DFT results

- ScBi$_{2}$SbTe$_{6}$ [#160], ε$_{biax}$ = +2.4% in the (0001) plane, all other strains zero: PBE+D3(BJ) calculated E$_{gap}$ 0.41 eV
- SrMg2CaH8 [P-3m1], on the lattice of SrMg2FeH8: HSE03 calculated E$_{gap}$ 0.99 eV
- Hf$_{2}$ZrSe$_{6}$ [#164]: HSE06@PBE calculated E$_{gap}$ 0.92 eV
- YSc2InN4 [I4/mmm], -2.4% uniaxial strain along [110]: PBEsol calculated E$_{gap}$ 0.54 eV
- Au2BiScO4 [P-3m1], -1.5% biaxial strain in the (0001) plane: HSE06 calculated E$_{gap}$ 2.27 eV
- MoSe$_{2}$ (molybdenum diselenide), two-dimensional structure, both in-plane lattice constants changed by +2.25%: LDA calculated E$_{gap}$ 1.16 eV
- InGaAl₂O₆ [R3, rhombohedral], (0001) biaxial strain, ε = +0.5%: PBE+D3(BJ) calculated E$_{gap}$ 2.78 eV
- rutile hafnium oxide: HSE06@PBE calculated E$_{gap}$ 5.82 eV; vs experiment: HfO2 (phase not stated): band gap = 5.68 eV
- MoSeTe, sheet, +2.4% biaxial strain in its plane: HSE06@PBE calculated E$_{gap}$ 1.44 eV
- rock-salt lithium chloride: HSE06@PBE calculated E$_{gap}$ 7.88 eV; vs experiment: band gap = 9.5 eV (rock-salt, approximate)
- TaPI [P-6m2], +4.5% shear strain between [11-20] and [1-100]: PBE+D3(BJ) calculated E$_{gap}$ 0.00 eV
- GaBNAs [#187]: HSE03 calculated E$_{gap}$ 0.38 eV